amorphous InGaZnO4, reaction In-O + H2 → In-H + H-O of one molecule with one In-O bond, at one 2.19 Å bond picked as typical, with the attacked In bonded to 6 O, and the leaving O to 4 In at angles of 108°, 112° and 139° to the bond by transition-state theory on r2SCAN+rVV10 (remark: not checked against measurements; a learned potential made the glass; other bonds change too; the search is unsure in glasses with a metal; reducing the cations instead may be far more favourable; no tunnelling or back reaction) -> base-10 logarithm of the unimolecular rate constant in s⁻¹ for reaction of the pre-reactive complex at 400 °C 6.6, log10 of the number of reactions per bond per second at 400 °C when equilibrated with the gas at 1 bar -5.5, base-10 logarithm of the unimolecular rate constant in s⁻¹ for reaction of the pre-reactive complex at 900 °C 9.3, log10 of the number of reactions per bond per second at 900 °C when equilibrated with the gas at 1 bar -0.2
inward migration of oxygen at the Al/Co-terminated (110) surface of CoAl, most weakly bound O adatom at a coverage of 4.4 atoms/nm² (3 per cell), the rest remaining adsorbed, from its most stable surface site to its most stable subsurface site within 2.15 Å of the surface by r2SCAN+rVV10 + harmonic transition-state theory on rescaled rev-vdW-DF2 geometries and vibrations (remark: not checked against measurements; the slab may have a lower magnetic state; a lower route may have been missed; the saddle leads to a state with another adatom moved) -> log10 k (k in s⁻¹) at 200 °C -12.6, log10 k (k in s⁻¹) at 300 °C -8.2, log10 k (k in s⁻¹) at 400 °C -5.0
C migration (inward) at Al3Ti(110) (Al termination), θ_C = 1.4 atoms/nm², lowest surface minimum → lowest subsurface minimum ≤ 2.15 Å deep by r2SCAN+rVV10 + harmonic transition-state theory on rescaled rev-vdW-DF2 geometries and vibrations (remark: not checked against measurements) -> log10 k (k in s⁻¹) at 200 °C 7.1, log10 k (k in s⁻¹) at 300 °C 8.1, log10 k (k in s⁻¹) at 400 °C 8.8
outward diffusion of N at the Mo(100) surface, 1.3 N atoms/nm², from its most stable site 2.15 to 4.3 Å deep to that up to 2.15 Å deep by r2SCAN+rVV10 + harmonic transition-state theory on rescaled rev-vdW-DF2 geometries and vibrations (remark: the same calculation in rev-vdW-DF2 missed its lab check) -> log10 k (k in s⁻¹) at 200 °C 1.8, log10 k (k in s⁻¹) at 300 °C 3.8, log10 k (k in s⁻¹) at 400 °C 5.1